With r²SCAN+rVV10, we obtain for Sc2CCl2 (No. 164) an energy of exfoliation of 15.5 meV/Å², an E_exf of 32 meV per atom, a monolayer IP of 6.15 eV and a monolayer electron affinity of 5.00 eV.